r²SCAN+D3(BJ) gives LuAlNb2O8 [Cm] a m_e* of 1.25 mₑ. r²SCAN+D3(BJ) predicts that LaIrH₆ [R3̄m] (biaxially strained by +2.4% in the (112̄0) plane, cell otherwise fixed) has a frequency of the lowest Γ-point optical mode (negative values denote imaginary frequencies) of 60.99 cm-1, a one-third of the trace of the high-frequency dielectric tensor of 6.046 and an isotropically averaged refractive index n(λ → ∞) of 2.459.